Calculated properties

| Formula | Symmetry | Functional | Interband contribution to ε2 at 3 eV | Interband contribution to ε2 at 5 eV |
|---|---|---|---|---|
| B₂Ir₂Sr | Fddd, No. 70 | r2SCAN | 16 | 6.1 |